Computed values

compound & case & method & remark & result \\
\hline
bare RuAl (110) substrate & surface Al atom (bonded to 6 Ru and 4 Al, and to Ru of the adsorbate; level with the adsorbate-free surface's top heavy atom; one of 2 alike) beside intact adsorbed (2,4-dimethylpentadienyl)(ethylcyclopentadienyl)ruthenium, at a coverage of 1.00/nm² & PBEsol ΔSCF on r2SCAN+rVV10 geometries & its lab check passed, but had no case like this; partly dissociated, with a bond stretched by over 18%; its calibration, in a metal, may not carry over & EB(Al 2p3/2) (EF = 0, calibrated to one experimental line) 71.78 eV \\
clean (0001) face of Al₂O₃ in the alpha phase & surface Al atom (bonded to 3 O, and to F of the adsorbate; 0.4 Å above the adsorbate-free surface's top heavy atom) beside intact adsorbed SiF4, at a coverage of 0.73/nm² & HSE06 ΔSCF on r2SCAN+rVV10 geometries & its lab check passed, but had no case like this; partly dissociated, with a bond stretched by over 18%; its calibration, in a metal, may not carry over; a bond of the surface opens & Al 2p3/2 BE (vs. E_vac of the adsorbate-free surface, one-point calibration to experiment) 79.43 eV \\
bare NiAl (110) substrate & surface Al atom (bonded to 6 Ni and 2 Al, and to Cl of the adsorbate; 0.2 Å above the adsorbate-free surface's top heavy atom; one of 2 alike) beside intact adsorbed MoO2Cl2, at a coverage of 1.08/nm² & r2SCAN ΔSCF on r2SCAN+rVV10 geometries & its lab check passed, but had no case like this; its calibration, in a metal, may not carry over & EB(Al 2p3/2) (EF = 0, calibrated to one experimental line) 72.88 eV \\
bare AlN (10-10) substrate & surface Al atom (bonded to 3 N, and to F of the adsorbate; 0.2 Å below the adsorbate-free surface's top heavy atom; one of 2 alike) beside intact adsorbed SiF4, at a coverage of 1.08/nm² & PBEsol ΔSCF on r2SCAN+rVV10 geometries & its lab check passed, but had no case like this; its calibration, in a metal, may not carry over; at best metastable, as a reacted form is lower & Al 2p3/2 BE (vs. E_vac of the adsorbate-free surface, one-point calibration to experiment) 78.35 eV \\
clean Al(111) surface & surface Al atom (bonded to 6 Al, and to Br of the adsorbate; 0.3 Å above the adsorbate-free surface's top heavy atom) beside reacted HBr (split into Br (on Al) and H (on Al)), at a coverage of 0.91/nm² & r2SCAN ΔSCF on r2SCAN+rVV10 geometries & its lab check passed, but had no case like this; other products may be lower & EB(Al 2p3/2) (EF = 0, calibrated to one experimental line) 72.97 eV; Al 2p3/2 relative binding energy (substrate line set to zero) 0.32 eV; initial-state term of ΔEB(Al 2p3/2) relative to the substrate line 0.28 eV; final-state contribution to the Al 2p3/2 core-level shift relative to the substrate peak 0.04 eV \\